compound; symmetry; functional; remark; result
AlBN2; P-6m2, hexagonal; MACE-MPA-0+D3(BJ) (machine-learned potential); without LO-TO splitting; ω_max(Γ) 1249 cm-1
BaAg2Se2; I4/mmm, tetragonal; PET-OMAD-S (machine-learned potential); -; formation energy per atom -0.86 eV per atom